monoclinic HfO2(001) film on an amorphous SiO2 substrate, Hf atom (bonded to 5 O at 1.94 to 2.35 Å; 1.9 Å from the defect's centre; 1.3 Å into the monoclinic HfO2 from the interface) at an O vacancy (charge -1; spin moment 1 μB; 2.5 Å into the monoclinic HfO2 from the interface) in a stack by r2SCAN ΔSCF on HSE06 geometries (remark: atoms' shifts narrowly missed their lab check; one small model of the interface; the mean of any spin-split line; the frozen core made Hf's shifts 21% too large in test molecules) → E_B(Hf 4f, with defect) − E_B(Hf 4f, same atom without defect) -1.79 eV
reaction SiCH3* + H* → CH4* + Si* on Si/Ti-terminated Ti5Si3(0001) by optB88-vdW//rev-vdW-DF2 (remark: the same calculation in rev-vdW-DF2 missed its lab check; the program warned about an electronic state; a stray imaginary mode, so a lower structure may lie near; a lower path, on which other bonds change too, may exist; a much lower path may exist) → activation energy E_a (reference: reactants adsorbed separately) 3.99 eV